- a 2-atom Mn cluster on monolayer WS2, unreacted with the surface: PBEsol (remark: the same calculation in r2SCAN+rVV10 missed its lab check; rests on an intact structure that is metastable against reacting with the surface; the heaped form may be barely stable, or a saddle; its magnetic state differs between methods) energy of the heaped or upright form less the flat-lying form 0.67 eV
- Ni_2 cluster adsorbed on a freestanding MoS<sub>2</sub> monolayer with a top-side S vacancy concentration of 1/16, no chemical reaction with the support: rev-vdW-DF2 (remark: the same calculation in r2SCAN+rVV10 missed its lab check; only one of the forms has an atom in the vacancy) energy of the heaped or upright form less the flat-lying form 2.65 eV
- cluster of 4 Mo atoms on Ru(0001) precovered with 0.25 ML of O at hcp sites in a (2×2) pattern, no chemical reaction with the support: r²SCAN+rVV10 (remark: this method missed its lab check; a larger cell may hold a lower, longer shape; rests on an intact structure that is metastable against reacting with the surface; the slab's magnetism may be an artefact) energy of the heaped or upright form less the flat-lying form 0.79 eV
- 4-atom Ti nanocluster on adsorbate-free beta-Mo<sub>2</sub>N(001), no chemical reaction with the support: RPBE (remark: the same calculation in r2SCAN+rVV10 missed its lab check; rests on an intact structure that is metastable against reacting with the surface) energy of the heaped or upright form less the flat-lying form 2.13 eV
- Nb_4 cluster on monolayer WSe<sub>2</sub>, no chemical reaction with the support: PBEsol (remark: the same calculation in r2SCAN+rVV10 missed its lab check) energy of the heaped or upright form less the flat-lying form -0.44 eV
- 3-atom Pt cluster on the Pt(111) surface, no chemical reaction with the support: r²SCAN+rVV10 (remark: this method missed its lab check; the program warned about an electronic state) energy of the heaped or upright form less the flat-lying form 1.31 eV
- adsorbed Cu cluster of 4 atoms on alpha-cristobalite SiO<sub>2</sub> (101) having 4.9 NH<sub>2</sub> sites per nm², no chemical reaction with the support: rev-vdW-DF2 (remark: the same calculation in r2SCAN+rVV10 missed its lab check; may include a change of the surface itself; the surface is metastable, as it has a lower form; the flat form isn't level) energy of the heaped or upright form less the flat-lying form 0.02 eV
- TiN(100)-supported Ag_5 cluster (bare support), no chemical reaction with the support: RPBE (remark: the same calculation in r2SCAN+rVV10 missed its lab check; a larger cell may hold a lower, longer shape) energy of the heaped or upright form less the flat-lying form 0.06 eV
- Bi3 cluster on H-terminated Si(111) (one H per top Si atom), no chemical reaction with the support: r²SCAN+rVV10 (remark: this method missed its lab check) energy of the heaped or upright form less the flat-lying form 0.03 eV
- Mo4/W(110), no chemical reaction with the support: RPBE (remark: the same calculation in r2SCAN+rVV10 missed its lab check) energy of the heaped or upright form less the flat-lying form 2.25 eV
- 5-atom Ta cluster on bare distorted cubic TaN(100), no chemical reaction with the support: PBEsol (remark: the same calculation in r2SCAN+rVV10 missed its lab check; rests on an intact structure that is metastable against reacting with the surface; a soft, vacancy-free slab, unlike the real crystal) energy of the heaped or upright form less the flat-lying form 0.30 eV
- a 5-atom Ta cluster on monolayer h-BN, unreacted with the surface: r²SCAN+rVV10 (remark: this method missed its lab check) energy of the heaped or upright form less the flat-lying form -1.15 eV
- a 2-atom Cu cluster on Si0.5Ge0.5(100)-(2×1), with one H on each dimer atom, unreacted with the surface: HSE06+D3(BJ)//r²SCAN+rVV10 (remark: the same calculation in r2SCAN+rVV10 missed its lab check; an atom lies within the surface; rests on an intact structure that is metastable against reacting with the surface) energy of the heaped or upright form less the flat-lying form 0.35 eV
- W_4 cluster on monolayer MoSe<sub>2</sub>, no chemical reaction with the support: rev-vdW-DF2 (remark: the same calculation in r2SCAN+rVV10 missed its lab check; rests on an intact structure that is metastable against reacting with the surface) energy of the heaped or upright form less the flat-lying form -1.06 eV
- TiC(100)-supported Ru_6 cluster (bare support), no chemical reaction with the support: RPBE (remark: the same calculation in r2SCAN+rVV10 missed its lab check) energy of the heaped or upright form less the flat-lying form 1.81 eV
- ZrN(100)-supported Co_4 cluster (bare support), no chemical reaction with the support: RPBE (remark: the same calculation in r2SCAN+rVV10 missed its lab check) energy of the heaped or upright form less the flat-lying form -0.38 eV
- a 6-atom Ir cluster on Co(0001), unreacted with the surface: RPBE (remark: the same calculation in r2SCAN+rVV10 missed its lab check; a larger cell may hold a lower, longer shape) energy of the heaped or upright form less the flat-lying form 1.49 eV
- Mo3 adsorbed on single-layer 1T-HfS<sub>2</sub>, no chemical reaction with the support: r²SCAN+rVV10 (remark: this method missed its lab check; rests on an intact structure that is metastable against reacting with the surface) energy of the heaped or upright form less the flat-lying form -0.35 eV
- GaN(10-10)-supported Pt_2 cluster (bare support), no chemical reaction with the support: HSE06+D3(BJ)//r²SCAN+rVV10 (remark: the same calculation in r2SCAN+rVV10 missed its lab check) energy of the heaped or upright form less the flat-lying form 1.82 eV
- ZnO(10-10)-supported Rh_5 (clean surface, wurtzite phase), no chemical reaction with the support: PBEsol (remark: the same calculation in r2SCAN+rVV10 missed its lab check; the flat form isn't level) energy of the heaped or upright form less the flat-lying form 0.01 eV
- Ir3 adsorbed on single-layer 1T-PtSe<sub>2</sub>, no chemical reaction with the support: r²SCAN+rVV10 (remark: this method missed its lab check; rests on an intact structure that is metastable against reacting with the surface; the flat form isn't level) energy of the heaped or upright form less the flat-lying form -0.13 eV
- RuO<sub>2</sub>(110)-supported Mo_4 cluster (bare support), no chemical reaction with the support: PBEsol (remark: the same calculation in r2SCAN+rVV10 missed its lab check; rests on an intact structure that is metastable against reacting with the surface; the slab's magnetism may be an artefact; the flat form isn't level) energy of the heaped or upright form less the flat-lying form 0.49 eV
- clean W-terminated WC(0001) surface with an adsorbed Co_6 cluster, no chemical reaction with the support: RPBE (remark: the same calculation in r2SCAN+rVV10 missed its lab check; a larger cell may hold a lower, longer shape) energy of the heaped or upright form less the flat-lying form 1.19 eV
- 2-atom Ag cluster on the bare α-Al<sub>2</sub>O<sub>3</sub>(0001) surface, no chemical reaction with the support: r²SCAN+rVV10 (remark: this method missed its lab check; the flat form isn't level) energy of the heaped or upright form less the flat-lying form 0.72 eV
- Ir6/Ag(111), no chemical reaction with the support: r²SCAN+rVV10 (remark: this method missed its lab check) energy of the heaped or upright form less the flat-lying form 0.69 eV
- a 5-atom Sb cluster on Mo(110), unreacted with the surface: r²SCAN+rVV10 (remark: this method missed its lab check; a much lower form may have been missed; a larger cell may hold a lower, longer shape) energy of the heaped or upright form less the flat-lying form 5.45 eV
- Ir_3 cluster on the clean m-HfO<sub>2</sub>(-111) surface, no chemical reaction with the support: PBEsol (remark: the same calculation in r2SCAN+rVV10 missed its lab check; rests on an intact structure that is metastable against reacting with the surface) energy of the heaped or upright form less the flat-lying form -0.84 eV
- GaAs(110)-supported Al_4 cluster (bare support), no chemical reaction with the support: rev-vdW-DF2 (remark: the same calculation in r2SCAN+rVV10 missed its lab check; may include a change of the surface itself; the flat form isn't level) energy of the heaped or upright form less the flat-lying form 0.09 eV
- 3-atom Ru cluster on the bare α-MoO<sub>3</sub>(010) surface, no chemical reaction with the support: PBEsol (remark: the same calculation in r2SCAN+rVV10 missed its lab check; an atom lies within the surface) energy of the heaped or upright form less the flat-lying form 0.59 eV
- 3-atom Cu cluster on β-Si3N4(0001) with 6.0 Si-H and 6.0 NH per nm², no chemical reaction with the support: rev-vdW-DF2 (remark: the same calculation in r2SCAN+rVV10 missed its lab check; rests on an intact structure that is metastable against reacting with the surface; the flat form may be barely stable, or a saddle) energy of the heaped or upright form less the flat-lying form -0.28 eV
- Ir6/Ta(110), no chemical reaction with the support: RPBE (remark: the same calculation in r2SCAN+rVV10 missed its lab check) energy of the heaped or upright form less the flat-lying form 3.06 eV